DFT results

compound; space group; case; method; result
La₃Pt₈Ge₃; C2/m; -; DFT (r2SCAN); "reflectivity at 450 nm 46 %; reflectivity at 550 nm 48 %; reflectivity at 633 nm 52 %; reflectivity at 650 nm 52 %"
HfCrSi₂; Pbam; -; DFT (r2SCAN); "mean Bader charge on hafnium atoms 1.51 e; mean Bader charge on chromium atoms 0.26 e; mean Bader charge on silicon atoms -0.89 e"
WCr4Pt; F-43m; -; DFT (r2SCAN); formation energy 0.2 eV atom⁻¹
La₂Ir₄GaSb₃; P4̄m2; iridium-193 Mössbauer spectra; DFT (r2SCAN); site-averaged isomer shift δIS (rel. to Ir metal) -0.56 mm/s
ordered CaRh₂Sn₁.₅Ge₀.₅; P4̄m2; -; DFT (r2SCAN); "Drude plasma frequency 3.78 eV; root-mean-square Fermi velocity 4.94 ×10⁵ m/s; ρλ 18.1 ×10⁻¹⁶ Ω m²; minimum unscreened plasma frequency 2.38 eV; max. plasma freq. 4.31 eV; resistivity–mean free path product along the best axis 14.2 ×10⁻¹⁶ Ω m²"
Sr₃Ga₃Al; C2/m; -; DFT (r2SCAN); "elastic stiffness constant C11 53.5 GPa; elastic stiffness constant C12 32.6 GPa; elastic stiffness constant C13 19.3 GPa; elastic stiffness constant C22 63.2 GPa; elastic stiffness constant C23 17.8 GPa; elastic stiffness constant C33 82.7 GPa"
BaMg₂IrIn; P4/mmm; -; DFT (r2SCAN); volume 27 Å³ per atom
C₁₆H₁₄N₄O₂S; P1̄; -; r2SCAN+rVV10; "hole effective mass mh* at 18° from [010] 4.8 m_e; mh* (30° from a) 21 m_e; hole effective mass at 15° from the normal to the ab plane 46 m_e"
HfTiCu; I4mm; -; DFT (r2SCAN); "absorptive part of the interband relative permittivity at 0.5 eV 64; absorptive part of the interband relative permittivity at 0.75 eV 44; absorptive part of the interband relative permittivity at 1 eV 40; absorptive part of the interband relative permittivity at 1.25 eV 33; absorptive part of the interband relative permittivity at 1.5 eV 25; absorptive part of the interband relative permittivity at 2 eV 28"
MnIr4CuGa2; P4/mmm; -; DFT (r2SCAN); "Drude plasma frequency 4.32 eV; root-mean-square Fermi velocity 4.78 ×10⁵ m/s; ρλ 13.8 ×10⁻¹⁶ Ω m²; minimum unscreened plasma frequency 3.96 eV; max. plasma freq. 4.49 eV; resistivity–mean free path product along the best axis 12.6 ×10⁻¹⁶ Ω m²"
Mg₂NiIr₃Ge₄; P4̄m2; -; DFT (r2SCAN); DOS at the Fermi level 0.41 per eV per atom
La₄Sb₃O₄; Amm2; -; DFT (r2SCAN); incompressibility 72 GPa